Simulation summary

MACE-MPA-0 (machine-learned potential) run on NiCoCs2Cl6 in No. 164 finished: bulk modulus = 16 GPa
PBEsol+D3 run on zinc-blende GaP in F-43m finished: bulk modulus = 82 GPa [lab value: bulk modulus = 88 GPa (293 K)]
EAM (force field) run on L12 Au3Pt finished: bulk modulus = 141 GPa
PET-MAD-S 1.6 (machine-learned potential) run on Pb12S10TeSe in C2/m finished: bulk modulus = 53 GPa